First-principles data

We ran LAK on F_i in a supercell of m-HfO2(001) between Ti3AlC(001) electrode slabs (4.1 Å inside the electrode from interface 1, 7.5×10¹³ per cm²) (remark: one site in one model; not checked against measurements) and found that its E_f(EF,electrode) relative to molecular F2 is -2.32 eV.